Simulation summary

At the PBEsol on HSE06 geometries level, a Li_Mg-Na_Mg pair in B1 MgO (charge 0, spin 1, about C2v symmetry, nucleus: Mg with 6 O at 2.07 to 2.15 Å, 2.15 Å from the atom with the most spin, mean of 4 alike) (remark: HSE06, which gave the structure, may spread the hole too far) shows a ²⁵Mg NQCC of 1.47 MHz and a Voronoi atomic spin population ρ of -0.004 electrons.